When CH2CHCH2 adsorbed on N/Ti-terminated TiN(100) is calculated with rev-vdW-DF2, the net atoms-in-molecules (AIM) charge of the adsorbate is -0.55 e, the ΔΦ (after minus before adsorption) at one adsorbate per 1.07 nm² is 0.36 eV and the harmonic ν_max of the adsorbate is 3088 cm^-1.